First-principles data

Formula	Case	Method	Remark	Result
amorphous mixed oxide of indium, gallium and zinc in the atomic proportions 1:4:1	Ga atom (neighbours O at 1.80, 1.84, 1.88 and 1.90 Å; nearest metal Ga at 2.87 Å; 1.88 Å from the defect) at an O vacancy (charge +2; the missing O was bonded to 2 Ga and 1 Zn; nearest metals Ga at 1.9 Å, Zn at 2.1 Å, Ga at 2.6 Å, Ga at 3.4 Å and Ga at 3.4 Å)	DFT-r2SCAN	such values missed their lab check; a learned potential made the glass; includes a lasting rearrangement of the glass	NQCC C_Q for Ga-71 27.5 MHz; EFG asymmetry parameter η 0.44
a-GaZnO (Ga:Zn = 2:1)	Ga atom (bonded to 5 O; 3.51 Å from the defect) at an O vacancy holding two H (charge +2; as one H on metal and a hydroxyl; the missing O was bonded to 2 Ga and 2 Zn; nearest metals Ga at 1.9 Å, Zn at 1.9 Å, Ga at 2.4 Å, Zn at 2.5 Å and Zn at 3.3 Å)	LAK on r2SCAN geometries	such values missed their lab check; a learned potential made the glass	NQCC C_Q for Ga-71 -10.1 MHz
amorphous In-Ga oxide (In:Ga = 1:5)	Ga atom (bonded to 4 O; 3.36 Å from the defect) at an O vacancy (charge +2; the missing O was bonded to 2 Ga; nearest metals Ga at 2.7 Å, Ga at 2.7 Å, Ga at 2.9 Å, Ga at 2.9 Å and Ga at 3.4 Å)	DFT-r2SCAN	such values missed their lab check; a learned potential made the glass; includes a lasting rearrangement of the glass; the sign means little, as η is near 1	NQCC C_Q for Ga-71 16.7 MHz; EFG asymmetry parameter η 0.99
a-GaZnO (Ga:Zn = 5:1)	Ga atom (bonded to 4 O; 3.81 Å from the defect) at an O vacancy with one H 2.0 Å away (charge -1; as H on metal; the missing O was bonded to 3 Ga; the metals nearest to the vacant site are Ga at 1.2 Å, Ga at 1.5 Å, Ga at 2.9 Å, Ga at 3.3 Å and Ga at 3.5 Å)	LAK on r2SCAN geometries	such values missed their lab check; a learned potential made the glass; metals trap two of the electrons; includes a lasting rearrangement of the glass	NQCC C_Q for Ga-71 12.3 MHz